Na₂Ba₃HgPo₂Te₂ (P4/nmm, No. 129)
functional: r²SCAN+rVV10
calculated density: 5.78 g/cm3
formation energy ΔE_cp relative to the most competing phases: 48 meV/atom
cohesive energy of the solid: 3.41 eV/atom